Calculations on the In_Hf–C_O complex in baddeleyite-type HfO2 (charge 0, spin 1/2, on the O site with 3 Hf at a mean 2.08 Å, about C1 symmetry, nucleus: O with 2 Hf at 1.98 to 2.05 Å and 1 In at 2.16 Å, 2.78 Å from the atom with the most spin) with HSE06 yield a ¹⁷O isotropic hyperfine coupling constant of -13.0 MHz, an electron–nuclear dipolar coupling constant T for ¹⁷O (A∥ = A_iso + 2T) of -2.76 MHz, a ¹⁷O quadrupolar coupling constant C_Q of -1.04 MHz, an EFG asymmetry parameter η of 0.53, an atomic spin population (Voronoi partitioning) of 0.019 electrons and a l = 0 projected spin population in the atom's PAW sphere of 0.002 electrons.
With HSE06, we obtain for the Mg_Al–Hf_Al complex in theta-Al2O3 (charge +1, spin 1/2, on the Al site with 6 O at a mean 1.93 Å and the Al site with 6 O at a mean 1.93 Å, about C1 symmetry, nucleus: O with 2 Al at 1.83 to 1.96 Å and 1 Mg at 2.08 Å, with the most spin) (remark: HSE06, which gave the structure, may spread the hole too far) a ¹⁷O isotropic hyperfine coupling constant of -49.6 MHz, an electron–nuclear dipolar coupling constant T for ¹⁷O (A∥ = A_iso + 2T) of -119 MHz, a ¹⁷O quadrupolar coupling constant C_Q of -13.6 MHz, an EFG asymmetry parameter η of 0.34, an atomic spin population (Voronoi partitioning) of 0.788 electrons and a l = 0 projected spin population in the atom's PAW sphere of 0.012 electrons.